Computed values

| crystal | space group | case | functional | remark | result |
|---|---|---|---|---|---|
| monoclinic ordered Sn0.25Si0.75 | C2 | constrained to the GeSi3 lattice | PBEsol | - | DOS near EF (about ±0.2 eV) 0.180 states/eV per atom |
| monoclinic SnAgNaBaSe4 | C2 | 2 GPa | PET-OMat-S (machine-learned potential) | - | atomic volume 28 A^3/atom |
| alpha-NaS | - | - | HSE06 | - | calculated smallest valence-to-conduction band gap at the same k-point 2.864 eV |
| Ba3Al2TiO8 | Cm | - | SevenNet-0 (machine-learned potential) | - | ΔEf -2.9 eV atom⁻¹ |
| tetragonal NiRu7 | P4/mmm | - | LDA | - | atomic volume 13 A^3/atom |
| trigonal GaBN2 | P3m1 | - | PET-OMat-S (machine-learned potential) | - | elastic stiffness coefficient c44 124.2 GPa; νH 0.278; empirically estimated Vickers hardness 17.93 GPa; vL (polycrystal) 8.687 km s⁻¹; S-wave velocity of the polycrystalline material 4.817 km s⁻¹; elastic Debye temperature θD 773.6 K |
| tetragonal ordered PbTi0.5Zr0.5O3 | P4/mmm | - | r2SCAN | - | atomic volume 13 A^3/atom |
| rhombohedral ordered Sn1.5Ge1.5P4 | R3 | - | r2SCAN | doubtful: the gap is so narrow that the bands may be inverted | harmonic mean of the directional hole effective masses 0.652 m_0 |
| MgAuSn | F-43m | on the lattice of MgCuSn | PBEsol | - | bulk modulus K 143 GPa |
| gamma-Nb4N3 | I4/mmm | -0.75% biaxial strain in the (110) plane | PET-OMat-S (machine-learned potential) | - | atomic volume 12 A^3/atom |
| SnSi2O6 | C222 | - | WC | doubtful: it includes the strain energy of another functional's geometry | ΔEf -2.3 eV atom⁻¹ |
| La3YO6 | Pm | -0.5% biaxial strain in the (001) plane | HSE06@PBE | - | calculated energy band gap 5.6 eV |